PdAl5 (space group I4/mcm, no. 140), neutral interstitial nitrogen (N_i), 48-atom supercell, Al-rich conditions by PBEsol → defect formation enthalpy ΔHf -1.41 eV
Mg3Zn3S4Se2 (space group Cm, no. 8), neutral missing zinc atom (V_Zn) (site 2 of 3), 36-atom supercell, referenced to the pure elements by PET-OMat-S (machine-learned potential) → defect formation enthalpy ΔHf 3.57 eV
Pd9Al2Bi (space group P4/mmm, no. 123), neutral missing palladium atom (V_Pd) (site 1 of 4), 48-atom supercell, referenced to the pure elements by PBEsol → defect formation enthalpy ΔHf 0.75 eV
Y8PtSe3S4 (space group R-3m, no. 166), neutral interstitial hydrogen (H_i), 32-atom supercell, referenced to the pure elements by PBEsol → defect formation enthalpy ΔHf -0.27 eV
SrCa3Rh (space group P-1, no. 2), neutral missing rhodium atom (V_Rh), 30-atom supercell, referenced to the pure elements by HSE06 (remark: doubtful: it includes the strain energy of another functional's geometry) → defect formation enthalpy ΔHf 1.56 eV
MgSc2Ru4Al (space group P4/mmm), neutral Mg vacancy, 32-atom cell, from the pure elements by r2SCAN → defect formation enthalpy ΔHf 3.37 eV
Ta4WC2N3 (space group P3m1), neutral N-on-C antisite (next to 6 Ta), 40-atom cell, from the pure elements by HSE06 (remark: doubtful: it includes the strain energy of another functional's geometry) → defect formation enthalpy ΔHf -2.00 eV
NbIrCo2 (space group P4/mmm, no. 123), neutral missing niobium atom (V_Nb), 32-atom supercell, referenced to the pure elements by BLYP (remark: doubtful: it includes the strain energy of another functional's geometry) → defect formation enthalpy ΔHf 2.73 eV
La2SeF2Cl2 (space group R-3m), neutral Se interstitial, 28-atom cell, from the pure elements by r²SCAN+D3(BJ)-ATM → defect formation enthalpy ΔHf 2.12 eV
V2ReMoS8 (space group Pmm2, no. 25), neutral interstitial oxygen (O_i), 24-atom supercell, referenced to the pure elements by HSE06 (remark: doubtful: it includes the strain energy of another functional's geometry) → defect formation enthalpy ΔHf 1.94 eV
La2RuFeSi4 (space group Amm2, no. 38), neutral ruthenium antisite on the iron site (Ru_Fe), 32-atom supercell, referenced to the pure elements by HSE06 (remark: doubtful: it includes the strain energy of another functional's geometry) → defect formation enthalpy ΔHf -2.35 eV
Nb2CuSn (space group P4/mmm, no. 123), neutral missing niobium atom (V_Nb), 32-atom supercell, referenced to the pure elements by HSE06 (remark: doubtful: it includes the strain energy of another functional's geometry) → defect formation enthalpy ΔHf 1.71 eV
SrPd2Bi2 (space group P-1, no. 2), neutral palladium self-interstitial (Pd_i), 30-atom supercell, referenced to the pure elements by PBEsol → defect formation enthalpy ΔHf 0.02 eV
Zr3TaTe8 (space group R-3m, no. 166), neutral missing zirconium atom (V_Zr), 24-atom supercell, referenced to the pure elements by r2SCAN (remark: doubtful: it includes the strain energy of another functional's geometry) → defect formation enthalpy ΔHf 4.66 eV
Sr2LuBiO6 (space group C2/m, no. 12), neutral strontium self-interstitial (Sr_i), 30-atom supercell, referenced to the pure elements by r²SCAN+D4 → defect formation enthalpy ΔHf 1.36 eV
Cd5S2Se2Te (space group P1, no. 1), neutral missing cadmium atom (V_Cd) (next to 3 S and 1 Se), 30-atom supercell, referenced to the pure elements by SevenNet-l3i5+D3(BJ) (machine-learned potential) → defect formation enthalpy ΔHf 2.74 eV
Ga3AlAs4 (space group P21), neutral Ga interstitial, 64-atom cell, from the pure elements by HSE06 (remark: doubtful: it includes the strain energy of another functional's geometry) → defect formation enthalpy ΔHf 2.61 eV
Pt8PdAl2 (space group P-1, no. 2), neutral missing aluminum atom (V_Al), 33-atom supercell, referenced to the pure elements by PBEsol → defect formation enthalpy ΔHf 3.43 eV
NiAlSn (space group F-43m, no. 216), neutral tin antisite on the nickel site (Sn_Ni), 24-atom supercell, referenced to the pure elements by PET-OMat-S (machine-learned potential) → defect formation enthalpy ΔHf 2.82 eV
TiTaNb6 (space group Amm2, no. 38), neutral interstitial hydrogen (H_i), 32-atom supercell, referenced to the pure elements by HSE06 (remark: doubtful: it includes the strain energy of another functional's geometry) → defect formation enthalpy ΔHf -0.66 eV
Mg3Pt2Au (space group P4/mmm, no. 123), neutral missing gold atom (V_Au), 54-atom supercell, referenced to the pure elements by PET-OMat-S (machine-learned potential) → defect formation enthalpy ΔHf 1.21 eV
CuAl7 (space group Fm-3m, no. 225), neutral missing aluminum atom (V_Al) (next to 10 Al and 2 Cu), 64-atom supercell, Al-rich conditions by SG4 (remark: doubtful: it includes the strain energy of another functional's geometry) → defect formation enthalpy ΔHf 0.98 eV
TaW3Se8 (space group Imm2), neutral Ta-on-W antisite (site 2 of 2), 24-atom cell, from the pure elements by SOGGA (remark: doubtful: it includes the strain energy of another functional's geometry) → defect formation enthalpy ΔHf -0.71 eV
Pd5In (space group R32, no. 155), neutral interstitial boron (B_i), 24-atom supercell, Pd-rich conditions by r²SCAN+SOC (remark: doubtful: it includes the strain energy of another functional's geometry) → defect formation enthalpy ΔHf -0.06 eV
Co5Ni (space group P-62m, no. 189), neutral missing nickel atom (V_Ni), 36-atom supercell, Ni-rich conditions by PBEsol → defect formation enthalpy ΔHf 2.09 eV
Ta2RuSi2 (space group C2/m, no. 12), neutral missing silicon atom (V_Si), 30-atom supercell, referenced to the pure elements by optB86b-vdW (remark: doubtful: it includes the strain energy of another functional's geometry) → defect formation enthalpy ΔHf 3.14 eV
YMn2Ge2 (space group I4/mmm, no. 139), neutral yttrium self-interstitial (Y_i), 25-atom supercell, referenced to the pure elements by HSE06 (remark: doubtful: it includes the strain energy of another functional's geometry) → defect formation enthalpy ΔHf 6.03 eV
Pb2SnS2Se (space group Pm, no. 6), neutral interstitial oxygen (O_i), 24-atom supercell, referenced to the pure elements by PBEsol → defect formation enthalpy ΔHf -0.53 eV
gadolinium aluminate (space group Imma, no. 74), neutral missing gadolinium atom (V_Gd), 40-atom supercell, referenced to the pure elements by PBEsol → defect formation enthalpy ΔHf 12.44 eV
BaPtP2 (space group P2/m, no. 10), neutral platinum antisite on the phosphorus site (Pt_P), 32-atom supercell, referenced to the pure elements by vdW-DF2 (remark: doubtful: it includes the strain energy of another functional's geometry) → defect formation enthalpy ΔHf 1.19 eV
strontium disulfide (space group C2/c, no. 15), neutral sulfur self-interstitial (S_i), 24-atom supercell, Sr-rich conditions by r²SCAN+D3(BJ)-ATM → defect formation enthalpy ΔHf 3.66 eV
Ga3Al3N4As2 (space group P3m1, no. 156), neutral missing nitrogen atom (V_N) (site 4 of 4), 36-atom supercell, referenced to the pure elements by r²SCAN+SOC → defect formation enthalpy ΔHf 3.06 eV